First-principles data

Calculations on Ag2B2Se3S (space group C2) with HSE06 yield a magnetization M of 0.00 μ_B/atom. As measured, MnO2 (TiO2 type) has a formation enthalpy of -520 kJ/mol. Calculations on MnO2 (space group I4/m) with r²SCAN+U yield an E_f of -1.83 eV/atom.